| compound | system | theory | remark | result |
|---|---|---|---|---|
| bare Ru(0001) slab | reaction RuO4 → RuO3* + O* at a full inhibitor layer of methanesulfonic acid (bound by MeSO3H → CH3SO3* + ½ H2; 5.7 per nm²), A = 1.57 nm², P = 10 Pa | transition-state theory on rev-vdW-DF2//r2SCAN+rVV10 | not checked against measurements; each molecule is taken to wait as the bound ion; from a constrained structure, not a true saddle; includes a rearrangement of the surface; its electronic state is in doubt; the adsorbed precursor is ionized, so this holds only at about one per cell; the inhibitors move aside, over an unknown barrier; the top may be a constrained point on the way into the layer; with estimated vibrations | log10 of the net rate per site in s⁻¹, ignoring competing reactions (150 °C) -18.3; log10 of the net rate per site in s⁻¹, ignoring competing reactions (250 °C) -12.5; log10 of the net rate per site in s⁻¹, ignoring competing reactions (350 °C) -8.8 |
| CH3F on α-cristobalite SiO2(101) with 2.4 trimethylsiloxy and 2.4 OH groups per nm² | molecular adsorption, coverage 0.61 nm⁻² | RPBE-D3//r2SCAN+rVV10 | not checked against measurements; one of several forms of this termination | adsorption energy (negative if bound) -0.32 eV |
| gas-phase dissociative ionization e⁻ + SiMeBr3 → SiBr3 + CH3⁺ + 2 e⁻ | - | B2GP-PLYP-D3(BJ)//ωB97X-D3(BJ) | not checked against measurements | thermochemical threshold energy at 0 K 13.52 eV |
| gaseous WCl4(SMe2) | name: tetrachloro(dimethyl sulfide)tungsten | ωB97M-V//ωB97X-D3(BJ) | not checked against measurements | adiabatic ionization energy 7.66 eV |